pristine Ru(0001), reaction Hf(NMe2)4 → C8H23HfN4* + H* (by C-H scission; Hf(NMe2)4 = tetrakis(dimethylamido)hafnium) at a full inhibitor layer of butanoic acid (bound by nPrCOOH → C4H7O2* + ½ H2; 6.3 per nm²), less one molecule per cell,, 1.57 nm² cell, gas at 10 Pa
functional: transition-state theory on r2SCAN+rVV10
remark: not checked against measurements; with estimated vibrations
Arrhenius activation energy of the reaction from the adsorbed state (250 °C): 2.08 eV
log10 of the prefactor of the reaction from the adsorbed state in s⁻¹ (250 °C): 8.6
log10 of the rate constant of the reaction from the adsorbed state in s⁻¹ (250 °C): -11.4
log10 of the reaction probability per collision (250 °C): -25.7

a-Al2O3 slab with 7.2 surface OH per nm², reaction O-H* + Hf(MeCp)2Me(OMe) → O-Hf(MeCp)2(OMe)* + CH4 (Hf(MeCp)2Me(OMe) = methoxo(methyl)bis(methylcyclopentadienyl)hafnium), 2.22 nm² cell, gas at 10 Pa
functional: transition-state theory on HSE06-D3(BJ)//r2SCAN+rVV10
remark: r2SCAN+rVV10 missed its lab check on sticking probabilities; includes a rearrangement of the surface; one patch of a glass that a learned potential made; the slab has a lower form
Arrhenius activation energy of the reaction from the adsorbed state (250 °C): 0.60 eV
log10 of the rate constant of the reaction from the adsorbed state in s⁻¹ (250 °C): 7.5

a-SiO2 slab with 4.1 surface OH per nm², reaction O-H* + Ru(EtCp)(dmpd) → O-Ru(EtCp)* + Hdmpd (Ru(EtCp)(dmpd) = (2,4-dimethylpentadienyl)(ethylcyclopentadienyl)ruthenium) at a full inhibitor layer of (dimethylamino)trimethylsilane (bound by SiMe3(NMe2) + H* → SiC3H9* + C2H7N; 2.8 per nm²), less one molecule per cell,, 1.45 nm² cell, gas at 10 Pa
functional: transition-state theory on rev-vdW-DF2//r2SCAN+rVV10
remark: not checked against measurements; from a constrained structure, not a true saddle; one patch of a glass that a learned potential made; the slab has a lower form; the top may be a constrained point on the way into the layer; with estimated vibrations
Arrhenius activation energy of the reaction from the adsorbed state (250 °C): 1.87 eV
log10 of the rate constant of the reaction from the adsorbed state in s⁻¹ (250 °C): -4.6
log10 of the reverse rate constant in s⁻¹ (250 °C): 4.1
log10 of the reaction probability per collision (250 °C): -17.8

amorphous Si3N4 surface with 4.3 NH2 nm⁻² and 4.3 NH nm⁻², reaction N-H* + Ru(EtCp)2 → N-Ru(EtCp)* + EtCpH (Ru(EtCp)2 = bis(ethylcyclopentadienyl)ruthenium) at a full inhibitor layer of butylamine (bound by BuNH2 → C4H11N*; 1.7 per nm²), 1.16 nm² cell, gas at 10 Pa
functional: transition-state theory on ωB97M-V//r2SCAN+rVV10
remark: not checked against measurements; an unconfirmed saddle; its edge-sharing tetrahedra may be unusually reactive; one patch of a glass that a learned potential made; the slab has a lower form; with estimated vibrations
Arrhenius activation energy of the reaction from the adsorbed state (250 °C): 3.04 eV
log10 of the rate constant of the reaction from the adsorbed state in s⁻¹ (250 °C): -16.3
log10 of the reverse rate constant in s⁻¹ (250 °C): 8.0
log10 of the reaction probability per collision (250 °C): -23.2

pristine W(110), reaction [C4H4S]* + Mo(CO)6 → [C4H4S]Mo(CO)5* + CO at a full inhibitor layer of thiophene (bound by thiophene → C4H4S*; 2.7 per nm²), 1.48 nm² cell, gas at 10 Pa
functional: transition-state theory on rev-vdW-DF2//r2SCAN+rVV10
remark: not checked against measurements; from a constrained structure, not a true saddle; the top may be a constrained point on the way into the layer; with estimated vibrations
Arrhenius activation energy of the reaction from the adsorbed state (250 °C): 0.71 eV
log10 of the rate constant of the reaction from the adsorbed state in s⁻¹ (250 °C): 3.5
log10 of the reaction probability per collision (250 °C): -9.3

a-HfO2 slab with 6.7 surface OH per nm², reaction O-H* + HfCp(NMe2)3 → O-Hf(C5H5)(NMe2)2* + HNMe2 (HfCp(NMe2)3 = (cyclopentadienyl)tris(dimethylamido)hafnium) at a full inhibitor layer of acetylacetone (enol) (bound by Hacac + OH* → C5H7O2* + H2O; 3.3 per nm²), 1.19 nm² cell, gas at 10 Pa
functional: transition-state theory on rev-vdW-DF2//r2SCAN+rVV10
remark: not checked against measurements; a higher saddle may lie on the way; a surface atom is drawn up, over an unknown barrier; an unconfirmed saddle; one patch of a glass that a learned potential made; with estimated vibrations
Arrhenius activation energy of the reaction from the adsorbed state (250 °C): 2.15 eV
log10 of the rate constant of the reaction from the adsorbed state in s⁻¹ (250 °C): -12.6
log10 of the reverse rate constant in s⁻¹ (250 °C): 6.2
log10 of the reaction probability per collision (250 °C): -26.9